DFT results

Mg adatom at a close-packed Au(100) step | transition-state theory on RPBE with r2SCAN+rVV10's prefactor (remark: the same calculation in r2SCAN+rVV10 missed its lab check on barriers) | interlayer mass-transport rate per path, hopping mechanism, downward, at 25 °C 0.26 s⁻¹ | interlayer mass-transport rate per path, hopping mechanism, downward, at 100 °C 130 s⁻¹ | interlayer mass-transport rate per path, hopping mechanism, downward, at 250 °C 150000 s⁻¹ | interlayer mass-transport rate per path, hopping mechanism, downward, at 400 °C 7.7e+06 s⁻¹
a single Sn adatom at a B step (with a triangular microfacet) of Ir(111) | transition-state theory on RPBE with r2SCAN+rVV10's prefactor (remark: the same calculation in r2SCAN+rVV10 missed its lab check on barriers) | interlayer mass-transport rate per path, hopping mechanism, downward, at 25 °C 530000 s⁻¹ | interlayer mass-transport rate per path, hopping mechanism, downward, at 100 °C 1e+07 s⁻¹ | interlayer mass-transport rate per path, hopping mechanism, downward, at 250 °C 3.1e+08 s⁻¹ | interlayer mass-transport rate per path, hopping mechanism, downward, at 400 °C 2e+09 s⁻¹